{"compound": "oxygen vacancy near the a-Al2O3/a-InGaZn4O7 interface", "system": "6.7 Å into the amorphous InGaZn4O7 from interface 2, total charge 0, reaction: the O vacancy + H2 → 2 H on its cations", "method": "HISS", "remark": "one path at one site in one model; not checked against measurements", "energy of the initial state relative to the neutral site alone and H2 in the gas [eV]": 0.70, "energy of the transition state relative to the neutral site alone and H2 in the gas [eV]": 1.61}
{"compound": "F on O's site in amorphous InGaZnO4 of low density (5.24 g/cm³)", "system": "charge -1, as a fluoride ion, with two electrons trapped near it, with F bonded to Ga at 1.90 Å, In at 2.37 Å, In at 2.43 Å", "method": "DFT-r2SCAN", "remark": "a learned potential made the glass; in a larger cell the conduction band may take its electrons", "highest harmonic wavenumber of the defect's atoms, with the host held [cm-1]": 417, "Bader charge of that F [e]": -0.82}
{"compound": "polar orthorhombic ZrO2", "system": "Ar interstitial (Ar_i)", "method": "DFT-r2SCAN", "remark": "this charge state isn't settled", "distance from the Ar atom to its nearest neighbour, O (charge -2) [Å]": 2.42}
{"compound": "the gas-phase dissociative electron attachment e⁻ + MoCl5(NCO) → MoCl4(NCO) + Cl⁻", "method": "B2GP-PLYP-D3(BJ)//ωB97X-D3(BJ)", "remark": "not checked against measurements", "thermochemical threshold energy at 0 K [eV]": -1.77}
{"compound": "a-In-Ga-O (cation ratio In:Ga = 1:2)", "system": "O atom (bonded to 3 In and 1 Ga; 3.63 Å from the defect) at interstitial H (charge -1; as a hydroxyl; nearest metals In at 2.6 Å, In at 2.7 Å, Ga at 2.9 Å, Ga at 3.0 Å and Ga at 3.2 Å)", "method": "LAK on r²SCAN geometries", "remark": "such values missed their lab check; a learned potential made the glass; metals trap two of the electrons, and in HSE06 such forms are almost never as stable as charge +1; includes a lasting rearrangement of the glass", "quadrupole coupling C_Q of ¹⁷O [MHz]": 2.36}
{"compound": "hexagonal MoSi2", "system": "Ni interstitial (Ni_i), in the growth that favours it most, with chemical potentials relative to the elements of -0.6 eV for Ni", "method": "r²SCAN with HSE06 band edges", "remark": "an unsure finite-size correction; a lower state may be missing; the defect may not keep this charge in a larger cell; not checked against measurements", "formation energy with Fermi level at valence band top (charge -3) [eV]": 4.76}
{"compound": "HfF4(100)", "system": "ligand transfer F* + SOCl2 → Cl* + SOFCl, which hands Cl to a top Hf atom (originally bonded to 6 F), 1.52 nm² cell", "method": "rev-vdW-DF2//r²SCAN+rVV10", "remark": "r2SCAN+rVV10 missed its lab check on barriers; a higher saddle may lie on the way; a lower path may exist", "activation barrier (from the adsorbed state) [eV]": 1.06, "transition-state energy (relative to the separated reactants) [eV]": 0.20, "reverse barrier (from the adsorbed products) [eV]": 0.24, "overall barrier (largest rise from any state to a later one, desorption included) [eV]": 1.13}
{"compound": "gas-phase DEA channel Sn(SiCl3)Cl3 + e⁻ → SnCl3 + SiCl3⁻", "method": "B2GP-PLYP-D3(BJ)//ωB97X-D3(BJ)", "remark": "not checked against measurements", "thermochemical threshold energy at 0 K [eV]": -0.19}